When a 6-atom W cluster on bare C54 TiSi2, (001) face (minimum-energy surface-parallel geometry) is calculated with r2SCAN+rVV10 (remark: the thin slab distorts; the surface is metastable, as it has a lower form), the shortest W-W distance within the cluster is 2.49 Å, the shortest distance to a surface Si atom is 2.42 Å, the net Bader charge on the cluster is -1.02 e, the net Hirshfeld spin moment on the cluster is 0.0 μB and the adhesion energy against the free cluster frozen in this shape (positive if bound) is 20.58 eV.